Simulation summary

We ran PBEsol on SrMg2Cu2 [I4/mmm] and found that its theoretical density is 4.074 g cm⁻³, its average nearest-neighbor distance is 2.725 Å, its unit cell dimension a is 4.276 Å, its unit-cell edge length c is 11.74 Å and its avg. NN distance at the Cu site (5 neighbors) is 2.681 Å.

We ran LDA on CoAg [R-3m] (-0.8% biaxial strain in the (0001) plane) and found that its magnetization M is 0.8 μB/atom.

When AgCu<sub>4</sub>NiSn<sub>2</sub> [Pmm2] (-1% uniaxial strain along [010]) is calculated with r2SCAN, the cell volume per atom is 15 A^3/atom.

We ran PET-OMAD-S+D3(BJ) (machine-learned potential) on ordered AlP<sub>0.2</sub>As<sub>0.4</sub>Sb<sub>0.4</sub> [I-4m2] and found that its cell volume per atom is 24 A^3/atom.

We ran PBEsol on Nb<sub>3</sub>MoRu<sub>2</sub> [P4/mmm] (-0.75% uniaxial strain along [001]) and found that its reflectance at 589 nm is 66.35 %, its real refractive index (589 nm) is 4.186, its optical constant k at λ = 589 nm is 4.782, its real refractive index (193 nm) is 0.915 and its optical constant k at λ = 193 nm is 3.119.

We ran PBEsol+DMFT on Co<sub>2</sub>Ru<sub>2</sub>Ni<sub>3</sub> [R3m] and found that its max. long-lived d moment (PM state) is 1.201 μB, its maximum equal-time d-shell moment is 1.737 μB and its effective mass enhancement is 2.381.

We ran HSE06 on IrCo<sub>2</sub>NiAl<sub>4</sub> [R-3m] and found that its formation energy is -0.8 eV atom⁻¹.

When Sr2Ca2SiGe [Imma] (+1.5% biaxial strain in the (001) plane) is calculated with WC, the calculated smallest valence-to-conduction band gap at the same k-point is 0.538 eV.

We ran HSE06 on BeZnSiGeAs4 [C2] (C2 order) and found that its energy per atom referenced to the I-4 atomic arrangement is -3.918 meV atom⁻¹.

We ran r2SCAN+D3(BJ) on MgTe [R-3m] and found that its elastic stiffness c13 is 5.59 GPa, its elastic stiffness c33 is 21.59 GPa, its elastic stiffness c44 is 5.20 GPa and its isotropic Poisson ratio (VRH) is 0.311.

When Ca<sub>4</sub>TiSiO<sub>8</sub> [Cmmm] is calculated with PBEsol, the calculated band gap is 2.8 eV.

When In<sub>2</sub>AlAsSb<sub>2</sub> [F222] is calculated with r2SCAN (remark: doubtful: it includes the strain energy of another functional's geometry), the formation energy is 0.0 eV atom⁻¹.

We ran r2SCAN+SOC on FePt2Ni [P4/mmm] (+4.5% shear strain between [110] and [001]) and found that its density of states N(E) averaged over approximately E<sub>F</sub> ± 0.2 eV is 0.595 states/eV per atom, its largest on-site spin moment is 3.428 μB and its maximum on-site orbital magnetic moment (absolute value) is 0.084 μB.

When BAl<sub>3</sub>P<sub>2</sub>As<sub>2</sub> [Cmm2] is calculated with MS1, the conduction-band effective mass is 0.25 m_e.

We ran PBEsol on CrCo<sub>7</sub> [P-6m2] (remark: doubtful) and found that its unit cell dimension a is 4.920 Å, its unit-cell edge length c is 3.922 Å, its theoretical density is 9.382 g cm⁻³ and its average nearest-neighbor distance is 2.420 Å.

When CaMg<sub>6</sub>Pr [P-6m2] is calculated with MACE-MPA-0 (machine-learned potential), the cell volume per atom is 27 A^3/atom.